Compound; Space group; Case; Theory; Remark; Nuclear quadrupole coupling constant (NQCC) of gallium-69 [MHz]; Electric field gradient asymmetry parameter; ∫(ρ↑ − ρ↓) dV over the atom's Voronoi cell [electrons]; PAW-sphere s spin population of the atom [electrons]; p-orbital spin population in the atom's PAW sphere [electrons]; N_d↑ − N_d↓ in the atom's PAW sphere [electrons]
wurtzite GaN; P63mc; Al on the Ga site complexed with Cd on the Ga site, charge 0, spin 1/2, about Cs symmetry, nucleus: Ga with 4 N at 1.93 to 1.95 Å, 1.94 Å from the atom with the most spin, mean of 2 alike; HSE06; -; 11.8; 0.28; -0.006; -0.005; -0.009; 0.008
beta-Ga2O3; -; Be on the Ga site, charge +1, spin 1, on the Ga site with 4 O at a mean 1.84 Å, about C1 symmetry, nucleus: Ga with 6 O at 1.91 to 2.13 Å, 4.25 Å from the atom with the most spin; HSE06; a lower, rearranged state exists; 17.0; 0.81; -0.006; -0.002; -0.004; -0.001